Simulation summary

[r2SCAN] LaPtAl5 in P4/mmm: stiffness coefficient c11 = 195 GPa, stiffness coefficient c12 = 38.9 GPa, stiffness coefficient c13 = 39.1 GPa, stiffness coefficient c33 = 201 GPa, stiffness coefficient c44 = 53.4 GPa, stiffness coefficient c66 = 51.3 GPa
[r2SCAN+rVV10 shifted to the HSE06 gap] FrBiO2 in C2/c: direct absorption onset at α = 1 μm⁻¹ = 3.53 eV, calculated E_onset − Eg = 0.11 eV, direct absorption onset at α = 10 μm⁻¹ = 4.14 eV, absorption coefficient at 589 nm from direct transitions = 0.00 per μm, limiting efficiency of a 0.5-micrometre-thick solar cell based on the direct absorption spectrum = 0.9 %
[r2SCAN] Zr3Co8Ga in R3m: N_4d(EF) of Zr in states/(eV·Zr atom) = 0.52, N_3d(EF) of Co in states/(eV·Co atom) = 1.08, N_4s(EF) of Ga in states/(eV·Ga atom) = 0.052, N_4p(EF) of Ga in states/(eV·Ga atom) = 0.35
[r2SCAN+rVV10] Ba2SrAs in R3m: DOS at the Fermi level = 0.37 per eV per atom
[r2SCAN] Ti3Nb2Co2 in C2/m: DOS at the Fermi level = 0.61 per eV per atom
[HSE06] Na3MnCr2Se6 in C2/m: calculated smallest direct gap = 0.31 eV
[r2SCAN] ScIrPtAl in F-43m: atomic volume = 15.5 A^3/atom
[r2SCAN] RbNaReH9 in Pnma: electron density-of-states effective mass = 5.8 m_e, effective density of states in the conduction band at 300 K = 3.5e+20 cm⁻³, energy offset of the second conduction band from the first = 0.00 eV, hole mass = 6.9 m_e, effective hole mass for density of states calculations = 10 m_e, VB effective density of states at 300 K = 8.1e+20 cm⁻³